| formula | case | method | remark | ε_vert(+1→0) − E_VBM(GaN) [eV] | energy gained by relaxing the defect in charge state 0 from the geometry of charge state +1 [eV] | ε_vert(0→+1) − E_VBM(GaN) [eV] | energy gained by relaxing the defect in charge state +1 from the geometry of charge state 0 [eV] | mass-weighted displacement ΔQ between charge states +1 and 0 [amu^½ Å] |
|---|---|---|---|---|---|---|---|---|
| interstitial O near SiO2-covered polar faces of GaN | 5.1 Å into the GaN from interface 2, the N face, (000-1), of GaN against SiO2, bonded to 4 Ga at charge +2, bonded to 3 Ga at charge -2 | hybrid DFT (HSE06) | one site in one model; includes a wider rearrangement of the stack; the defect moves or rebonds away from this site; this method missed its lab check; includes rebonding | 3.01 | 1.44 | -0.20 | 1.77 | 17.0 |